Simulation summary

α-cristobalite SiO2(101) with 4.9 single silanols per nm², N atom (in C6H20HfN3O3Sn; bonded to 2 C, Sn and Hf) of the adsorbed product of the step Sn-O-H* + Hf(NMe2)4 → Sn-O-Hf(NMe2)3* + HNMe2 (earlier: SnCl4 binds at O-H and loses Cl as HCl, then H2O replaces the grafted group's Cl with OH, releasing HCl (three times)), coverage 0.61 per nm²; r2SCAN ΔSCF on r2SCAN+rVV10 geometries (remark: not checked against measurements; the product may have lower forms); core-level N 1s binding-energy shift (relative to N bonded to 2 C and Hf in gaseous Hf(NMe2)4) 1.59 eV; initial-state part of the N 1s shift (relative to N bonded to 2 C and Hf in gaseous Hf(NMe2)4) 2.28 eV; final-state (screening) part of the N 1s shift (relative to N bonded to 2 C and Hf in gaseous Hf(NMe2)4) -0.69 eV